DFT results

compound, symmetry, theory, result
Au2Co2Y5, #2, r²SCAN, Y 4d projected DOS at the Fermi level (states/eV per Y atom) 0.82; Co 3d projected DOS at the Fermi level (states/eV per Co atom) 0.66; Au 5d projected DOS at the Fermi level (states/eV per Au atom) 0.058
Li15O48Ta16, #146, r²SCAN, Ta 5d projected DOS at the Fermi level (states/eV per Ta atom) 0.012; O 2p projected DOS at the Fermi level (states/eV per O atom) 0.28